{"compound": "ring adsorbate cyclo[CH2CH2CH2CH2CH2] on θ-CuAl2(101) (Al/Cu-terminated)", "method": "rev-vdW-DF2", "remark": "this method missed its lab check on binding energies", "G_ads (harmonic), 10 Pa, 200 °C [eV]": 0.75, "G_ads (harmonic), 10 Pa, 300 °C [eV]": 0.97, "G_ads (harmonic), 10 Pa, 400 °C [eV]": 1.19}